Computed values

r2SCAN+SOC run on orthorhombic SrPbO₃ (space group Pnma), electrons as charge carriers (remark: The undoped crystal's own electrons and holes change the coefficient by 10 μV/K or more up to 10¹⁸ per cm³ at 900 K, and the second set's often at heavier doping and lower temperature too. Those values hang on the gap, and on giving electrons and holes the same relaxation time. r2SCAN usually makes a gap too narrow. HSE06 gives these bands a gap of 1.36 eV) finished: Seebeck coefficient at 300 K (doping 1e+18 per cm³) = -426 μV/K, Seebeck coefficient at 300 K (doping 1e+19 per cm³) = -233 μV/K, Seebeck coefficient at 300 K (doping 1e+20 per cm³) = -79 μV/K
r2SCAN+U run on delafossite CuFeO₂ (space group R3̄m), at 600 kelvin finished: lattice thermal conductivity (a) = 7.1 W/(m K), lattice thermal conductivity (b) = 7.1 W/(m K), lattice thermal conductivity (c) = 14 W/(m K)
r2SCAN meta-GGA run on Y2GeO5 (space group C2/c) finished: strongest Raman line = 818 cm-1, strongest Raman line percent of area = 24, strongest Raman line efficiency = 86 ×10⁻⁹ per cm per sr, total Raman efficiency = 360 ×10⁻⁹ per cm per sr, mean electronic permittivity = 3.46
r2SCAN meta-GGA run on zinc phosphide Zn₇P₁₀ (space group Fdd2) finished: highest phonon frequency = 497 cm-1, mean phonon frequency = 234 cm-1, Debye temperature of the mean phonon frequency = 448 K, widest phonon gap = 66 cm-1, zero point energy = 43.5 meV/atom, isochoric specific heat at 298 K = 0.486 J/(g K)